DFT results

amorphous InGaZnO4 quenched at 3 K/ps, Ga atom (bonded to 4 O; 3.90 Å from the defect) at interstitial H (charge -1; as a hydroxyl; nearest metals Zn at 2.5 Å, Zn at 2.6 Å, Ga at 2.7 Å, Zn at 2.8 Å and Ga at 3.2 Å)
functional: DFT-r2SCAN
remark: such values missed their lab check; a learned potential made the glass; metals trap two of the electrons, and in HSE06 such forms are almost never as stable as charge +1; includes a lasting rearrangement of the glass
quadrupole coupling C_Q of ⁷¹Ga: 16.1 MHz
field-gradient asymmetry η: 0.64